MACE-MPA-0 (machine-learned potential) predicts that tetragonal Hf1 Rh5 Y4 (space group P4/mmm, No. 123) has a cell volume per atom of 19.8 Å³/atom.

r²SCAN predicts that the (110) tetragonal Ru1 Ti5 surface (space group P4/mmm, No. 123) (6.4 Å thick film) has a mean NN distance of 2.648 Å, a distance between the top and bottom atomic planes of the slab of 4.261 Å and a shortest interatomic distance of 2.571 Å.

LDA gives the (110) tetragonal Hf4 Rh5 Sc1 surface (space group P4/mmm, No. 123) (9.2 Å thick film) (remark: doubtful: it includes the strain energy of another functional's geometry) an E_surf of 1.96 J/m^2.

vdW-DF2 predicts that a W atom occupying a Mo lattice site (W_Mo) in trigonal Mo1 Nb1 Ti1 (space group P3m1, No. 156) (substituted fraction x = 1/9) has an electronic density of states near the Fermi level (within about 0.4 eV) of 1.174 states/eV per atom.